crystal & symmetry & functional & remark & result \\
\hline
tetragonal LaNi$_2$SnSi & I4mm & RPBE & - & electronic density of states near the Fermi level (within about 0.2 eV) 0.771 states/eV per atom \\
tetragonal Sr$_2$CrVO$_6$ & P4/mmm & PBEsol & not the ground state & E$_f$ -2.71 eV/atom \\